First-principles data

HSE06 predicts that Co2FePaO6 (#146) has a calculated energy gap of 3.03 eV.
r²SCAN predicts that LaCo (#166) has an average spin moment per Co atom including induced moments of 1.97 Bohr magnetons.
r²SCAN predicts that Ni3PtCu (#12) has a nickel 3d density of states at the Fermi energy per eV per nickel atom of 1.06, a platinum 5d density of states at the Fermi energy per eV per platinum atom of 0.62 and a copper 3d density of states at the Fermi energy per eV per copper atom of 0.21.
r2SCAN+rVV10 gives Cs2SrInSb2 (Ibam) an electric field gradient V_zz at Cs of -4.26 ×10²¹ V/m², an electric field gradient asymmetry η at the cesium nucleus of 0.93, a magnitude of e²qQ/h at the Cs site of 0.354 MHz, a highest-frequency Cs NQR line of 0.069 MHz, an electric field gradient V_zz at Sr of 3.65 ×10²¹ V/m² and an electric field gradient asymmetry η at the strontium nucleus of 0.20.